Simulation summary

[r²SCAN] HfO6Sr2Zr (P4/m, No. 83): harmonic average of the effective mass of holes over crystal directions = 1.267 mₑ